At the TPSS level, Pb₂FeNbO₆ in Fm3̄m (uniaxial strain ε = +2.4% along [110]) (remark: not the ground state) shows a magnetization M of 0.50 Bohr magnetons per atom.
According to DFT (PBEsol), a 2D sheet of SbTeCl has a mean 2D Young's modulus of 31.96 N/m.
According to optB88-vdW, C6Br4O6Ru2 in C2/m has a computed minimum direct band gap of 2.361 eV.
According to HLE17, PbCd₂SeTe₂ in I4/mmm has a computed bandgap energy of 0.00 eV.
At the PET-MAD-S 1.6 (machine-learned potential) level, Nb₂AlSn₃ in Fdd2 shows a ΔHf of -0.05 eV/atom.
According to sX-LDA, Rb₂TeCl₄I₂ in I4/m (constrained to the Cs₂TeCl₄I₂ lattice) has a computed minimum direct band gap of 2.253 eV.
According to r2SCAN meta-GGA, HfW₂Si₂C₅ in R3m has a V/N of 12.5 Å³ per atom.
According to r2SCAN meta-GGA, Pt₂AuSn₄ in R3̄m (ε_biax = +2% in the (0001) plane) has a DOS near EF (about ±0.2 eV) of 0.316 states/eV per atom, a strain energy per atom of 10.05 meV atom⁻¹ and an avg. in-plane stress (+ = tension) of 3.523 GPa.